Computed values

Q: What does r2SCAN give for beta-SrBr2?
A: The lowest optical phonon frequency at Γ (imaginary shown as negative) is 104.8 cm^-1, the isotropic average of the lattice thermal conductivity tensor at 300 K is 1.518 W/mK and the average lattice thermal conductivity of the isotopically pure crystal at 300 K is 1.520 W/mK.

Task: estimate the PET-MAD-S 1.6+D3(BJ) (machine-learned potential) result for In2Al2PAs3 [P-4m2, #115].
Answer: lowest optical phonon frequency at Γ (imaginary shown as negative) 59.98 cm^-1